Simulation summary

RPBE on r2SCAN+rVV10 geometries gives ferroelectric t-BaTiO3(001) (P4mm) between (001)-oriented platinum plates with no voltage across them (17 cation planes thick, ending in TiO2, fcc Pt strained to fit the film, abrupt single-domain model, with Nb in place of all the outermost cations at its top interface, polarized toward the top interface, reached by spontaneous reversal from the opposite polarity) (remark: the same calculation in HSE06 missed its lab check) an electron barrier (interface that the polarization points away from) of 0.34 eV, an electron barrier (interface that the polarization points toward) of 0.55 eV, a hole barrier (interface that the polarization points away from) of 1.57 eV and a hole barrier (interface that the polarization points toward) of 1.37 eV. r2SCAN ΔSCF on r2SCAN+rVV10 geometries predicts that an O atom (in C2H3O2; bonded to C, and to 2 La of the surface; accepting an H bond from O) of the adsorbed product of the step OH* + AcOH → OAc* + H2O on hydroxylated hexagonal La2O3(0001) (10.0 OH/nm²) (coverage 0.83 × 10¹⁴ cm⁻²) (remark: not checked against measurements; one of several forms of this termination; the surface is metastable, as it has a lower form; the product may have lower forms) has an initial-state part of the O 1s shift (relative to O bonded to C in gaseous AcOH) of -0.64 eV. PBEsol ΔSCF on r2SCAN+rVV10 geometries gives a C atom (in a molecule with no bond to the surface; bonded to 3 H and C; one of 2 alike) of intact adsorbed 3-hexyne on α-Al2O3 (0001) (hydroxylated, bridging OH: 15.3 nm⁻²) (coverage 0.73 × 10¹⁴ cm⁻²) a core-level C 1s binding energy (from the vacuum level of the adsorbate-free surface, calibrated to one measured line) of 289.61 eV. r2SCAN gives lanthanum on a titanium site at an I2-type (0001) stacking fault in Ti (P6_3/mmc) (remark: this method missed its lab check) a change in the fault energy per 1% of sites (estimated for a dilute random solution) of -30.3 mJ/m². r2SCAN predicts that C_O–K_i in α-quartz SiO2 (charge-state-specific ground-state geometry) (remark: not checked against measurements) has a transition level above valence band (0/-1) of 3.38 eV, a pressure coefficient of the transition level's height above the valence band (0/-1) of 1 meV/GPa and a pressure coefficient of the transition level's depth below the conduction band (0/-1) of 92 meV/GPa. HSE06 gives Ga on P's site in zinc-blende InP (F-43m) (charge +3, spin 1/2, about Cs symmetry, nucleus: In with 4 P at 2.54 to 2.59 Å, 5.72 Å from the atom with the most spin, mean of 2 alike) (remark: this charge is never the stable one) a net spin on the atom (in its Voronoi cell) of 0.018 electrons, a net s spin on the atom (in its PAW sphere) of 0.003 electrons, a net p spin on the atom (in its PAW sphere) of 0.015 electrons and a net d spin on the atom (in its PAW sphere) of 0.004 electrons. harmonic transition-state theory on optB88-vdW//rev-vdW-DF2 gives the reaction Rh(CH2CHCH2)3* + O* → Rh(CH2CHCH2)2* + CH2CH(CH2)O* on Rh(100) (remark: the same calculation in rev-vdW-DF2 missed its lab check on barriers; the barrier may be far too high, as the path may not begin at the reactant's lowest pose; the path may not begin at the reactant's pose; DFT didn't follow the whole path) a log10 of the backward rate constant in s⁻¹ (300 °C, per site at unit coverages) of 3.0. harmonic transition-state theory on r2SCAN+rVV10//rev-vdW-DF2 predicts that the reaction Ru(cyclo[C(CH(CH2)(CH3))CHCHC(CH3)CHCH])(chd)* → Ru(chd)* + cyclo[C(CH(CH2)(CH3))CHCHC(CH3)CHCH]* on Ru(10-15) (chd: 1,3-cyclohexadiene) (remark: the same calculation in rev-vdW-DF2 missed its lab check on barriers; an adsorbate's ring lies on the surface, and has nearly left its metal; the barrier may be too low, as DFT didn't follow the whole path) has a log10 of the forward rate constant in s⁻¹ (200 °C) of 11.7, a log10 of the forward rate constant in s⁻¹ (300 °C) of 11.9 and a log10 of the forward rate constant in s⁻¹ (400 °C) of 12.1. r2SCAN ΔSCF on r2SCAN+rVV10 geometries gives an F atom (bonded to 3 Ta of the surface; one of 2 alike) of reacted XeF2 (split into Xe (with no bond to the surface) and 2 × F (on Ta)) on bare Ta(110) slab (coverage 0.81 × 10¹⁴ cm⁻²) (remark: not checked against measurements; other products may be lower) a core-level F 1s binding-energy shift (relative to F bonded to Xe in gaseous XeF2, after adding the adsorbate-free surface's work function) of -1.05 eV, an initial-state part of the F 1s shift (relative to F bonded to Xe in gaseous XeF2, after adding the adsorbate-free surface's work function) of 1.74 eV and a final-state (screening) part of the F 1s shift (relative to F bonded to Xe in gaseous XeF2, after adding the adsorbate-free surface's work function) of -2.79 eV. ωB97X-D3(BJ) predicts that the product complex of the gas-phase protolysis MoHCp(CO)3 + HCl → MoHCl(CO)3 + CpH (spin multiplicity 1) has a H-C distance (bond that the reaction forms) of 1.10 Å and a H-C Mayer bond order (bond that the reaction forms) of 0.94. r2SCAN+rVV10//rev-vdW-DF2 predicts that the reaction Al(dmap)Cl* → Al(dmap)* + Cl* on Al-terminated Ni2Al3(10-11) (dmap: 1-dimethylamino-2-propoxide) (remark: this method puts whole depositions too far uphill) has a reaction energy (each species adsorbed separately) of 0.05 eV. HSE06 predicts that Bi_Y in cubic Y2O3 (on Y bonded to 6 O at 2.28 Å on average, magnetization 1 μB per cell at charge +1 and 0 μB per cell at charge 0) (remark: one charge is never the lowest (negative U); the host also self-traps holes; such energies were too low in their lab check) has a vertical emission energy if radiative (hole capture at charge 0) of 0.67 eV and a vertical photoionization energy (hole release from charge +1) of 2.73 eV.